First-principles data

r²SCAN gives Ba2MgC6O6N6 (space group R-3) an average on-site IFC (Ba) of 93 N/m, an average on-site IFC (Mg) of 131 N/m, an average on-site IFC (C) of 846 N/m, an average on-site IFC (O) of 384 N/m and an average on-site IFC (N) of 598 N/m. r²SCAN gives PbAs2O4 (space group P2_1/c) (T = 300 K) a lattice thermal conductivity (kL) of 1.0 W m-1 K-1, a lattice thermal conductivity κl in the absence of isotopic disorder of 1.0 W m-1 K-1, a lattice thermal conductivity κL for 100 nm grains of 0.85 W m-1 K-1, a lattice thermal diffusivity of 0.55 mm²/s, a CV of 1.89 MJ/(m³ K) and an anharmonic phonon linewidth as a percentage of phonon frequency (weighted by heat capacity) of 3.1. r²SCAN predicts that CuSrAs (space group P6_3/mmc) (remark: without LO-TO splitting) has a top zone-centre optical mode of 198 cm^-1. r²SCAN with spin–orbit coupling predicts that holes in Ba3BO7P (space group P6_3mc) has a Seebeck coefficient α for a doping density of 1e+18/cm³ at 900 K of 723 μV/K, a Seebeck coefficient α for a doping density of 1e+19/cm³ at 900 K of 524 μV/K, a Seebeck coefficient α for a doping density of 1e+20/cm³ at 900 K of 326 μV/K and a Seebeck coefficient α for a doping density of 1e+21/cm³ at 900 K of 130 μV/K. r²SCAN and HSE06 predicts that Y5Gd3O12 (space group P1) (remark: signs depend on the cell's orientation) has a piezoelectric modulus e31 of 0.01 C/m², a piezoelectric modulus e32 of 0.01 C/m², a piezoelectric modulus e33 of 0.02 C/m², a piezoelectric modulus e34 of 0.01 C/m², a piezoelectric modulus e35 of 0.01 C/m² and a piezoelectric modulus e36 of 0.00 C/m². HSE gives NaCu2O2 (space group Pnma) an optical dielectric constant of 4.62, a refr. index of 2.15, an optical birefringence of 0.507, a R (below Eg) of 0.133 and an electronic polarisability of 7.72 Å³ per formula unit. r²SCAN gives LaNbO6Te (space group P-1) a calculated minimum direct energy gap of 3.92 eV and a calculated electronic band gap Eg with SOC included of 3.85 eV. r²SCAN gives K2S2O7 (space group C2/c) a r.m.s. amplitude of vibration of potassium parallel to the a axis at 298 K of 0.159 Å, an rms displacement of K along the b axis at 298 K of 0.174 Å, an rms thermal displacement of K atoms parallel to c at 298 K of 0.140 Å, a r.m.s. amplitude of vibration of sulfur parallel to the a axis at 298 K of 0.120 Å, an rms displacement of S along the b axis at 298 K of 0.140 Å and an rms thermal displacement of S atoms parallel to c at 298 K of 0.123 Å. r²SCAN gives Na4IrO4 (space group I4/m) an E_above_hull of 0.0 meV per atom, a cohesion energy of 3.97 eV/atom, a density of 4.87 g/cm^3 and a ΔEf with SOC of -1.443 eV/atom. PBEsol with spin–orbit coupling predicts that Tl2Rh3S2 (space group R-3m) has a resistivity ρ at 300 K of 100.0 μΩ·cm. HSE06 with spin–orbit coupling predicts that conduction electrons in SnGaF4 (space group C2/m) has a Seebeck coefficient α for a doping density of 1e+18/cm³ at 600 K of -655 μV/K, a Seebeck coefficient α for a doping density of 1e+19/cm³ at 600 K of -458 μV/K, a Seebeck coefficient α for a doping density of 1e+20/cm³ at 600 K of -271 μV/K and a Seebeck coefficient α for a doping density of 1e+21/cm³ at 600 K of -115 μV/K. r²SCAN gives Be2ZnTe3 (space group Cc) (remark: signs depend on the cell's orientation) an electro-optic coefficient r33 of -1.31 pm/V, an electro-optic coefficient r21 of -0.95 pm/V, an electro-optic coefficient r62 of -0.91 pm/V, an electro-optic coefficient r11 of 0.91 pm/V, an electro-optic coefficient r51 of 0.67 pm/V and an electro-optic coefficient r23 of 0.65 pm/V.